Simulation summary

compound & space group & system & method & result \\
\hline
Rh2CuIn3 & Cmmm & - & HSE06 & N(E) within ~0.2 eV of E$_{F}$ 0.303 states/eV per atom \\
ordered Mg$_{0.5}$Zn$_{0.5}$In$_{2}$O$_{4}$ & F-43m & uniaxial strain ε = -0.75% along [111] & r2SCAN & E$_{strain}$ 0.440 meV per atom; longitudinal stress in uniaxial tension (+) or compression (−) -1.468 GPa \\
ordered In$_{0.2}$Al$_{0.8}$As$_{0.8}$Sb$_{0.2}$ & I-4m2 & - & HISS & calculated minimum vertical band gap 1.978 eV \\
Mg$_{3}$Rh$_{2}$Cu & Cmmm & - & HSE06 & bulk modulus B 106 GPa \\